First-principles data

DFT-PBEsol gives Y₄FeRuCo₂ in Pm (under biaxial strain of -0.75% in the (010) plane) a mean atomic volume of 20.0 Å3/atom.

HSE06+D3 gives C10H10O4Te2 in P-1 (at 1.5 GPa) a mean atomic volume of 10.5 Å3/atom.